Computed values

| formula | symmetry | case | theory | remark | ¹⁷O HFC principal value Aii (lowest in magnitude) [MHz] | intermediate-magnitude principal value of the ¹⁷O hyperfine tensor [MHz] | largest-magnitude principal value of the ¹⁷O hyperfine tensor [MHz] | core-polarisation term of the isotropic ¹⁷O HFCC [MHz] |
|---|---|---|---|---|---|---|---|---|
| monoclinic HfO2 | P21/c | Nb on Hf's site next to S on O's site, charge -1, spin 1, on the O site with 3 Hf at a mean 2.08 Å, about C1 symmetry, nucleus: O with 3 Hf at 2.12 to 2.23 Å and 1 Nb at 2.17 Å, 2.17 Å from the atom with the most spin | HSE06 | - | -0.03 | 3.48 | -5.16 | 1.82 |
| HfZrO4 | Pc | La on Hf's site next to Mg on Hf's site, polar orthorhombic phase, Hf and Zr in alternate (001) planes, charge 0, spin 1/2, about C1 symmetry, nucleus: O with 2 Zr at 2.09 to 2.10 Å, 1 O at 2.15 Å and 1 Hf at 2.58 Å, with the most spin | HSE06 | a lower, rearranged state exists | 48.6 | 49.9 | -240 | 83.7 |
| monoclinic zirconium dioxide | P2₁/c, no. 14 | Ga-for-Zr substitution, charge +1, spin 1, about C1 symmetry, nucleus: O with 3 Zr at 2.08 to 2.18 Å and 1 O at 2.32 Å, 5.13 Å from the atom with the most spin | HSE06 | a lower, rearranged state exists | -0.33 | -0.76 | -60.2 | 17.0 |
| α-aluminum oxide | R-3c, no. 167 | Ag-for-Al substitution, charge 0, spin 1, about C3 symmetry, nucleus: O with 4 Al at 1.84 to 2.00 Å, 4.2 Å from the atom with the most spin, mean of 3 alike | HSE06 | - | -1.45 | -1.55 | -4.84 | 0.81 |
| magnesia | - | Pt-for-Mg substitution, charge -1, spin 1/2, about D4h symmetry, nucleus: O with 5 Mg at 1.89 to 2.08 Å, 2.45 Å from the atom with the most spin, mean of 2 alike | HSE06 | - | 14.9 | 14.9 | 18.9 | -1.60 |
| β-gallium(III) oxide | - | Tc-for-Ga substitution, charge +3, spin 1/2, on the Ga site with 4 O at a mean 1.84 Å, about Cs symmetry, nucleus: O with 1 Tc at 1.75 Å and 1 Ga at 2.18 Å, 1.75 Å from the atom with the most spin | HSE06 | - | 9.12 | 9.60 | -27.9 | 5.88 |